Crystal  Symmetry  Case  Functional  Remark  Result
SnTe2  Fd-3m  -1.5% biaxial strain in the (001) plane  AM05  -  average DOS within approximately ±0.4 eV of the Fermi level 0.613 states/eV per atom
Co3NiSi8 (cobalt nickel silicide)  Cmmm  -  revPBE  -  average DOS within approximately ±0.4 eV of the Fermi level 0.284 states/eV per atom
Pb6C5Ge  P3m1  -  WC  -  average DOS within approximately ±0.4 eV of the Fermi level 0.223 states/eV per atom
Mo3VS4Se4  P3m1  biaxial ε∥ = +1%, (0001) plane  rSCAN  -  average DOS within approximately ±0.4 eV of the Fermi level 0.081 states/eV per atom; spin polarization near the Fermi level -28.04 %; max. atomic spin moment ms 1.004 μB
RuVO4 (ruthenium vanadium oxide)  P2_1/c  biaxial ε∥ = +2%, (001) plane  GGA-PBEsol  -  average DOS within approximately ±0.4 eV of the Fermi level 0.876 states/eV per atom; energy difference ΔE with respect to the unstrained lattice 10.27 meV per atom; avg. in-plane stress (+ = tension) 9.314 GPa
ScB5N6  P3m1  -  rev-vdW-DF2  doubtful: the average over energy may be far from the value at the Fermi level itself, and can even change the other way  average DOS within approximately ±0.4 eV of the Fermi level 0.105 states/eV per atom
HfW2ZrO8 (hafnium tungsten zirconium oxide)  P2/m  -  AM05  -  average DOS within approximately ±0.4 eV of the Fermi level 0.541 states/eV per atom
RhCo11 intermetallic  Pmm2  biaxial ε∥ = +4.5%, (100) plane  GGA-PBEsol  -  average DOS within approximately ±0.4 eV of the Fermi level 1.123 states/eV per atom; spin polarization near the Fermi level -53.51 %; max. atomic spin moment ms 1.709 μB; energy difference ΔE with respect to the unstrained lattice 54.71 meV per atom; avg. in-plane stress (+ = tension) 17.32 GPa
TaHfW2N4 (tantalum hafnium tungsten nitride)  Pmm2  Pmm2 configuration, 44% heteroatomic pairs  WC  -  average DOS within approximately ±0.4 eV of the Fermi level 0.284 states/eV per atom
Ti3W2VN6 (titanium tungsten vanadium nitride)  Amm2  P = 2 GPa  GGA-PBE  -  average DOS within approximately ±0.4 eV of the Fermi level 0.421 states/eV per atom
La2Ru3Fe3Si4  P2/m  -  WC  -  average DOS within approximately ±0.4 eV of the Fermi level 0.845 states/eV per atom; spin polarization near the Fermi level -41.11 %; max. atomic spin moment ms 1.350 μB
Sr2Ag5Zn5  P6mm  +1.5% biaxial strain in the (0001) plane  RPBE  doubtful  average DOS within approximately ±0.4 eV of the Fermi level 0.465 states/eV per atom